At the r2SCAN+U level, CuBe2AlO4 (No. 164) (temperature: 300) shows a lattice thermal conductivity along the most conductive direction at 300 K (BTE, r2SCAN+U) of 102.89 W m-1 K-1, an average κL at 300 K without isotope scattering (r2SCAN+U, phonon BTE) of 89.20 W m-1 K-1, a r2SCAN+U BTE 4ph share of heat-carrying phonon scattering at T = 300 K of 5.6 %, a phonon mean free path at 50% cumulative lattice thermal conductivity at 300 K (BTE, r2SCAN+U) of 54.6 nm, a lattice thermal conductivity along the a axis at 300 K from the Boltzmann transport equation with r2SCAN+U of 102.89 W m-1 K-1 and a r2SCAN+U phonon thermal conductivity in the b direction at 300 K from the Boltzmann transport equation of 102.89 W m-1 K-1.